[r2SCAN meta-GGA] Tl2Pd (101) surface [I4/mcm, no. 140]: vacuum work function = 3.90 eV
[r2SCAN+rVV10] niobium(IV) bromide (NbBr4) [C2/m, no. 12], (110)-oriented surface: surface formation energy = 0.25 J m⁻²
[r2SCAN meta-GGA] Zr4NiZn [I422]: V/N = 19.1 A^3/atom
[r2SCAN meta-GGA] CoNbB2 (112) surface [Pnma, no. 62]: surface formation energy = 3.10 J m⁻²